{"compound": "Ca–Fe pair (neutral atoms, isolated)", "system": "lowest unrestricted SCF solution located", "method": "scalar-relativistic ωB97M-V", "remark": "unlike r2SCAN's", "net unpaired electron count at an internuclear distance of 2 Å": 4}
{"compound": "an isolated pair of neutral Sc and Ba atoms", "system": "lowest electronic state found, spin-unrestricted", "method": "scalar-relativistic MP2", "remark": "unlike r2SCAN's", "net unpaired electron count at an internuclear distance of 0.4 Å": 3, "net unpaired electron count at an internuclear distance of 0.45 Å": 1, "net unpaired electron count at an internuclear distance of 1.4 Å": 3}
{"compound": "Br–W pair (neutral atoms, isolated)", "system": "lowest unrestricted SCF solution located", "method": "scalar-relativistic Hartree-Fock", "remark": "unlike r2SCAN's", "net unpaired electron count at an internuclear distance of 1.4 Å": 3, "net unpaired electron count at an internuclear distance of 1.5 Å": 3, "net unpaired electron count at an internuclear distance of 1.6 Å": 5}
{"compound": "V–Ga pair (neutral atoms, isolated)", "system": "lowest unrestricted SCF solution located", "method": "scalar-relativistic MP2", "remark": "unlike r2SCAN's", "net unpaired electron count at an internuclear distance of 1.6 Å": 0.00, "net unpaired electron count at an internuclear distance of 2.2 Å": 4}
{"compound": "an isolated pair of neutral Ne and Br atoms", "system": "lowest electronic state found, spin-unrestricted", "method": "scalar-relativistic r²SCAN", "net unpaired electron count at an internuclear distance of 1.6 Å": 1, "net unpaired electron count at an internuclear distance of 1.8 Å": 1, "net unpaired electron count at an internuclear distance of 2 Å": 1, "net unpaired electron count at an internuclear distance of 2.2 Å": 1, "net unpaired electron count at an internuclear distance of 2.4 Å": 1, "net unpaired electron count at an internuclear distance of 2.6 Å": 1}
{"compound": "an isolated pair of neutral Ni and Re atoms", "system": "lowest electronic state found, spin-unrestricted", "method": "scalar-relativistic LDA", "remark": "unlike r2SCAN's", "net unpaired electron count at an internuclear distance of 1.1 Å": 1, "net unpaired electron count at an internuclear distance of 1.4 Å": 3}
{"compound": "Ar–Mo pair (neutral atoms, isolated)", "system": "lowest unrestricted SCF solution located", "method": "scalar-relativistic r²SCAN", "net unpaired electron count at an internuclear distance of 0.6 Å": 0.00, "net unpaired electron count at an internuclear distance of 0.7 Å": 0.00, "net unpaired electron count at an internuclear distance of 0.8 Å": 2, "net unpaired electron count at an internuclear distance of 0.9 Å": 2, "net unpaired electron count at an internuclear distance of 1 Å": 2, "net unpaired electron count at an internuclear distance of 1.1 Å": 4}
{"compound": "Si–Lu pair (neutral atoms, isolated)", "system": "lowest unrestricted SCF solution located", "method": "scalar-relativistic LDA", "remark": "unlike r2SCAN's", "net unpaired electron count at an internuclear distance of 0.6 Å": 1, "net unpaired electron count at an internuclear distance of 0.7 Å": 1}
{"compound": "Li–In pair (neutral atoms, isolated)", "system": "lowest unrestricted SCF solution located", "method": "scalar-relativistic r²SCAN", "net unpaired electron count at an internuclear distance of 0.35 Å": 2, "net unpaired electron count at an internuclear distance of 0.4 Å": 2, "net unpaired electron count at an internuclear distance of 0.45 Å": 2, "net unpaired electron count at an internuclear distance of 0.5 Å": 2, "net unpaired electron count at an internuclear distance of 0.6 Å": 2, "net unpaired electron count at an internuclear distance of 0.7 Å": 2}
{"compound": "F–Mn pair (neutral atoms, isolated)", "system": "lowest unrestricted SCF solution located", "method": "scalar-relativistic r²SCAN", "net unpaired electron count at an internuclear distance of 1 Å": 4, "net unpaired electron count at an internuclear distance of 1.1 Å": 4, "net unpaired electron count at an internuclear distance of 1.2 Å": 4, "net unpaired electron count at an internuclear distance of 1.3 Å": 4, "net unpaired electron count at an internuclear distance of 1.4 Å": 4, "net unpaired electron count at an internuclear distance of 1.5 Å": 6}
{"compound": "Fe–Tl pair (neutral atoms, isolated)", "system": "lowest unrestricted SCF solution located", "method": "scalar-relativistic r²SCAN", "remark": "spin-contaminated, so the true ground state's may differ", "net unpaired electron count at an internuclear distance of 0.9 Å": 1, "net unpaired electron count at an internuclear distance of 1.3 Å": 1, "net unpaired electron count at an internuclear distance of 1.4 Å": 1, "net unpaired electron count at an internuclear distance of 1.5 Å": 1, "net unpaired electron count at an internuclear distance of 1.6 Å": 3, "net unpaired electron count at an internuclear distance of 1.8 Å": 3}
{"compound": "Nb–Te pair (neutral atoms, isolated)", "system": "lowest unrestricted SCF solution located", "method": "scalar-relativistic CCSD(T)", "remark": "unlike r2SCAN's", "net unpaired electron count at an internuclear distance of 1.4 Å": 1}
{"compound": "Cs–Hf pair (neutral atoms, isolated)", "system": "lowest unrestricted SCF solution located", "method": "scalar-relativistic r²SCAN", "net unpaired electron count at an internuclear distance of 1.6 Å": 3, "net unpaired electron count at an internuclear distance of 1.8 Å": 3, "net unpaired electron count at an internuclear distance of 2 Å": 3, "net unpaired electron count at an internuclear distance of 2.2 Å": 3, "net unpaired electron count at an internuclear distance of 2.4 Å": 3, "net unpaired electron count at an internuclear distance of 2.6 Å": 3}
{"compound": "Ar–Cs pair (neutral atoms, isolated)", "system": "lowest unrestricted SCF solution located", "method": "scalar-relativistic r²SCAN", "net unpaired electron count at an internuclear distance of 3.5 Å": 1, "net unpaired electron count at an internuclear distance of 3.75 Å": 1}
{"compound": "Xe–Cs pair (neutral atoms, isolated)", "system": "lowest unrestricted SCF solution located", "method": "scalar-relativistic LDA", "remark": "unlike r2SCAN's", "net unpaired electron count at an internuclear distance of 0.8 Å": 3, "net unpaired electron count at an internuclear distance of 1.1 Å": 1, "net unpaired electron count at an internuclear distance of 1.3 Å": 1}
{"compound": "neutral Fe atom in vacuum", "system": "lowest-energy spin-unrestricted solution found", "method": "scalar-relativistic r²SCAN", "net number of unpaired spins": 4, "highest occupied orbital energy [eV]": -4.53}